Calculated properties

* Na3Mn2SbO6 [C2/m, monoclinic]: r2SCAN+U calculated direct band gap 1.81 eV, calculated E_g^SOC 1.81 eV
* AgZnInSe3 [C222_1, orthorhombic]: r2SCAN+rVV10, without spin-orbit coupling, at 300 K electron density-of-states effective mass 0.09 mₑ, m*_DOS,h 0.80 mₑ